Calculated properties

Task: estimate the r2SCAN meta-GGA result for Sc6Ni16Ga7 (Fm-3m, #225).
Answer: field gradient Vzz (Sc) 2.20 ×10²¹ V/m², field gradient's asymmetry (Sc) 0.00, quadrupole coupling size (Sc) 11.7 MHz and highest NQR line (Sc) 2.51 MHz